DFT results

When a Pb-on-Nb substitution (PbNb) in fergusonite LaNbO4 [C2/c, no. 15] (substitution level 1/4) is calculated with PBEsol (remark: doubtful: the moment doesn't fit the electron count, so bands are partly filled on this k-mesh), the net spin magnetisation per cell is 0.858 μB and the largest single-site spin moment (m_max) is 0.144 μB.
We ran PBEsol on a Se-on-Zn substitution (SeZn) in zinc molybdenum oxide ZnMoO4 [P2/c, no. 13] (substitution level 1/4) (remark: doubtful: the cell isn't fully relaxed) and found that its net spin magnetisation per cell is 0.000 μB and its largest single-site spin moment (m_max) is 0.335 μB.
When neutral H at an interstitial site (H_{i}) in Zn3SSe2 [P3m1, no. 156] (simulation box of 36 atoms) is calculated with TM, the net spin magnetisation per cell is 1 μB and the largest single-site spin moment (m_max) is 0.221 μB.
We ran PBEsol on a neutral vacant Mg site (VMg) (site 2 of 2) in Mg2CdTeO6 [R3, no. 146] (simulation box of 40 atoms) and found that its net spin magnetisation per cell is 2 μB and its largest single-site spin moment (m_max) is 0.163 μB.
We ran vdW-DF2 on a neutral H interstitial in Cs2TiP2 [Ibam] (30-atom cell) and found that its net spin magnetisation per cell is 0.998 μB and its largest single-site spin moment (m_max) is 0.389 μB.
When a neutral vacant Ni site (VNi) in cesium nickel bromide CsNiBr3 [P63/mmc, no. 194] (simulation box of 30 atoms) is calculated with r2SCAN, the net spin magnetisation per cell is 8 μB and the largest single-site spin moment (m_max) is 1.508 μB.
When a W-on-Mn substitution (WMn) (next to 4 Co and 4 Mn) in Mn-Co-Al compound Mn2CoAl [F-43m, no. 216] (substitution level 1/16) is calculated with PBEsol (remark: doubtful), the net spin magnetisation per cell is 15 μB and the largest single-site spin moment (m_max) is 2.491 μB.
We ran r2SCAN on N substituting for O (site 4 of 7) in Mg4Zn3O7 [Imm2] (7.14% N) and found that its net spin magnetisation per cell is 1 μB and its largest single-site spin moment (m_max) is 0.458 μB.
We ran r2SCAN on an Au-on-Sn substitution (AuSn) in rutile SnO2 [P42/mnm, no. 136] (substitution level 1/8) (remark: doubtful) and found that its net spin magnetisation per cell is 0.500 μB and its largest single-site spin moment (m_max) is 0.210 μB.
We ran r2SCAN on an Au-on-Mg substitution (AuMg) in Sr-åkermanite (Sr2MgSi2O7) (substitution level 1/4) and found that its net spin magnetisation per cell is 1 μB and its largest single-site spin moment (m_max) is 0.329 μB.
We ran r²SCAN+D3(BJ) on an As-on-O substitution (AsO) in Ba2SrSeO6 [Fm-3m, no. 225] (substitution level 1/24) and found that its net spin magnetisation per cell is 1 μB and its largest single-site spin moment (m_max) is 0.317 μB.
When a Se-on-Br substitution (Se_{Br}) in hafnium vanadium bromide HfVBr6 [P-31m, no. 162] (substitution level 1/18) is calculated with rev-vdW-DF2, the net spin magnetisation per cell is 7.999 μB and the largest single-site spin moment (m_max) is 2.432 μB.
We ran r2SCAN on a neutral vacant Au site (VAu) in Zr-Co-Au compound ZrCo4Au [F-43m, no. 216] (simulation box of 24 atoms) (remark: doubtful) and found that its net spin magnetisation per cell is 23.67 μB.
We ran r2SCAN on neutral H at an interstitial site (H_{i}) in barium hafnium manganese oxide Ba3Hf2MnO9 [P-3m1, no. 164] (simulation box of 30 atoms) and found that its net spin magnetisation per cell is 7 μB and its largest single-site spin moment (m_max) is 3.385 μB.
We ran PBEsol on a N-on-O substitution (NO) (site 2 of 4) in JBW zeolite SiO2 (substitution level 1/24) and found that its net spin magnetisation per cell is 1 μB and its largest single-site spin moment (m_max) is 0.554 μB.
When a neutral vacant Ni site (VNi) (next to 1 Co, 3 Mn and 8 Ni) in Mn-Co-Ni compound MnCoNi6 [C2/m, no. 12] (simulation box of 32 atoms) is calculated with HSE06 (remark: doubtful: the cells may be in different spin or electronic states, so their differences needn't come from the stated change), the net spin magnetisation per cell is 41.27 μB.
When a Ti-on-Sc substitution (TiSc) (site 3 of 3) in Mg-Sc-Zn compound MgSc5Zn4 [P4/mmm, no. 123] (substitution level 1/20) is calculated with PBEsol (remark: doubtful), the net spin magnetisation per cell is 1.202 μB.
We ran r2SCAN on a S-on-N substitution (S_{N}) (next to 3 Hf and 3 Zr) in hafnium zirconium vanadium nitride Hf2Zr2VN5 [R-3m, no. 166] (substitution level 1/20) (remark: doubtful: two programs disagree under PBEsol) and found that its net spin magnetisation per cell is 8.984 μB and its largest single-site spin moment (m_max) is 1.982 μB.
When a neutral vacant Hg site (VHg) (site 1 of 3) in Hg4Se3Te [Pmn21, no. 31] (simulation box of 32 atoms) is calculated with PBEsol (remark: doubtful: the moment doesn't fit the electron count, so bands are partly filled on this k-mesh), the net spin magnetisation per cell is 1.094 μB and the largest single-site spin moment (m_max) is 0.055 μB.
We ran HSE06 on a Ti-on-Sc substitution (TiSc) in NiAs-type ScTe (substitution level 1/18) and found that its net spin magnetisation per cell is 2.195 μB and its largest single-site spin moment (m_max) is 1.605 μB.
We ran PBEsol on a neutral vacant Mn site (VMn) in calcium manganese tin selenide Ca2MnSnSe4 [P2/m, no. 10] (simulation box of 32 atoms) (remark: doubtful: the moment doesn't fit the electron count, so bands are partly filled on this k-mesh) and found that its net spin magnetisation per cell is 13.12 μB and its largest single-site spin moment (m_max) is 4.366 μB.
When Ir substituting for Ta in Ta2O5 [Cmmm] (1 in 8) is calculated with rev-vdW-DF2 (remark: doubtful: the moment doesn't fit the electron count, so bands are partly filled on this k-mesh), the net spin magnetisation per cell is 1.779 μB and the largest single-site spin moment (m_max) is 0.835 μB.
When a Bi-on-S substitution (BiS) (next to 3 Mo) in WMoS2Te2 [R3m, no. 160] (substitution level 1/8) is calculated with HSE06 (remark: doubtful), the net spin magnetisation per cell is 0.500 μB and the largest single-site spin moment (m_max) is 0.099 μB.
When a neutral vacant F site (VF) (site 2 of 3) in monoclinic Rb2KYF6 (simulation box of 40 atoms) is calculated with PBEsol, the net spin magnetisation per cell is 1 μB and the largest single-site spin moment (m_max) is 0.044 μB.
We ran optB88-vdW on a Se-on-Cl substitution (SeCl) (site 2 of 3) in sodium silver chloride Na4AgCl5 [C2/m, no. 12] (substitution level 1/15) and found that its net spin magnetisation per cell is 1 μB and its largest single-site spin moment (m_max) is 0.781 μB.
We ran PBEsol on Bi substituting for Cd (next to 4 S) in Cd2Zn4S5Se [Pm] (1 in 4) (remark: doubtful) and found that its net spin magnetisation per cell is 0.185 μB and its largest single-site spin moment (m_max) is 0.046 μB.
We ran LDA on a neutral Pb-on-S antisite (PbS) (site 1 of 3) in Pb8S7Se [Cmmm, no. 65] (simulation box of 32 atoms) and found that its net spin magnetisation per cell is 0.002 μB and its largest single-site spin moment (m_max) is 0.000 μB.
We ran rSCAN on a Rh-on-Ga substitution (RhGa) in gallium sulfide GaS [R-3m, no. 166] (substitution level 1/14) and found that its net spin magnetisation per cell is 2 μB and its largest single-site spin moment (m_max) is 1.157 μB.
We ran r2SCAN on a Cd-on-In substitution (CdIn) in Ni-In compound Ni3In [P63/mmc, no. 194] (substitution level 1/6) (remark: doubtful) and found that its net spin magnetisation per cell is 5.454 μB.
When a Co-on-Pt substitution (CoPt) (site 1 of 3) in barium platinum phosphide BaPt2P3 [P21/c, no. 14] (substitution level 1/8) is calculated with BEEF-vdW (remark: doubtful: the moment doesn't fit the electron count, so bands are partly filled on this k-mesh), the net spin magnetisation per cell is 0.751 μB and the largest single-site spin moment (m_max) is 0.601 μB.
When a vanadium-on-Ni substitution in nickel tantalum oxide NiTa2O6 [P42/mnm, no. 136] (substitution level 1/4) is calculated with optPBE-vdW (remark: doubtful), the net spin magnetisation per cell is 3 μB and the largest single-site spin moment (m_max) is 2.161 μB.
When a Sb-on-Zn substitution (SbZn) (next to 4 S) in Zn3S2Se [P31m, no. 157] (Sb doping level: 16.7%) is calculated with PBEsol+D3(BJ) (remark: doubtful: the cells may be in different spin or electronic states, so their differences needn't come from the stated change), the net spin magnetisation per cell is 0.497 μB and the largest single-site spin moment (m_max) is 0.308 μB.